{"compound": "MnSbSr", "space_group": "P4/nmm", "system": "at 4.5 GPa", "method": "HSE06", "calculated band gap [eV]": 0.00}
{"compound": "Li6TiY2", "space_group": "P6/mmm", "method": "HISS", "calculated band gap [eV]": 0.00}
{"compound": "FeGaPdRh", "space_group": "F-43m", "method": "PBEsol+DMFT", "largest lasting moment of a d shell in the paramagnet [μB]": 2.855, "largest instantaneous moment of a d shell [μB]": 2.980}
{"compound": "S4Se4TaW3", "space_group": "Imm2", "method": "r2SCAN+SOC", "remark": "doubtful: it includes the strain energy of another functional's geometry", "formation energy [eV per atom]": -0.81}